Compound & Space group & Case & Functional & Potential energy offset for electrons across the fault, cation-face side minus anion-face side [eV] \\
\hline
AlAs (aluminum arsenide) & F4̄3m & intrinsic stacking fault on (111) & HSE06 on r2SCAN geometries & 0.052 \\
BeO (beryllium oxide) & P6₃mc & I1 stacking fault on (0001), under 3% compressive strain along the plane's normal, counting the work against that constant stress & HSE06 on r2SCAN geometries & -0.182 \\
InP & F-43m & extrinsic stacking fault on (111) & HSE06 on r2SCAN geometries & 0.038 \\
ZnS (zinc sulfide) & F4̄3m & coherent twin boundary on (111), a rotation twin, under 3% compressive strain along the plane's normal, counting the work against that constant stress & PBEsol on r2SCAN geometries & 0.012 \\
GaP & F-43m & intrinsic stacking fault on (111), under 2% tensile biaxial strain in the plane & LDA on r2SCAN geometries & -0.008 \\
SiC (silicon carbide) & P6₃mc & I3 (T2) stacking fault on (0001) & PBEsol on r2SCAN geometries & -0.250 \\
InN (indium nitride) & P6₃mc & I1 stacking fault on (0001), under 3% tensile strain along the plane's normal, counting the work against that constant stress & LDA on r2SCAN geometries & -0.062 \\
CdSe & P63mc & extrinsic stacking fault on (0001) & PBEsol on r2SCAN geometries & -0.066 \\
ZnO & P63mc & I1 stacking fault on (0001), under 2% compressive biaxial strain in the plane & LDA on r2SCAN geometries & -0.047 \\
BAs (boron arsenide) & F4̄3m & extrinsic stacking fault on (111) & PBEsol on r2SCAN geometries & -0.057 \\
CdTe (cadmium telluride) & F4̄3m & extrinsic stacking fault on (111) & LDA on r2SCAN geometries & 0.004 \\
AlN (aluminum nitride) & P6₃mc & I1 stacking fault on (0001), under 2% tensile biaxial strain in the plane & HSE06 on r2SCAN geometries & -0.366 \\
BN & F-43m & coherent twin boundary on (111), a rotation twin, under 2% compressive biaxial strain in the plane & LDA on r2SCAN geometries & 0.020 \\
GaSb (gallium antimonide) & F4̄3m & intrinsic stacking fault on (111), under 2% compressive biaxial strain in the plane & HSE06 on r2SCAN geometries & -0.023 \\
CdS (cadmium sulfide) & F4̄3m & intrinsic stacking fault on (111) & PBEsol on r2SCAN geometries & 0.066 \\
BeSe (beryllium selenide) & F4̄3m & twin lamella three spacings thick on (111), both faces together & PBEsol on r2SCAN geometries & -0.015 \\
ZnSe (zinc selenide) & F4̄3m & inclusion of four hexagonally stacked layers on (111), both faces together & PBEsol on r2SCAN geometries & 0.016 \\
GaN (gallium nitride) & P6₃mc & I1 stacking fault on (0001), under 2% tensile biaxial strain in the plane & HSE06 on r2SCAN geometries & -0.132 \\
InSb (indium antimonide) & F4̄3m & inclusion of four hexagonally stacked layers on (111), both faces together & LDA on r2SCAN geometries & -0.015 \\
ZnTe (zinc telluride) & F4̄3m & coherent twin boundary on (111), a rotation twin & PBEsol on r2SCAN geometries & -0.011 \\
GaAs (gallium arsenide) & F4̄3m & coherent twin boundary on (111), a rotation twin, under 2% compressive biaxial strain in the plane & LDA on r2SCAN geometries & -0.010 \\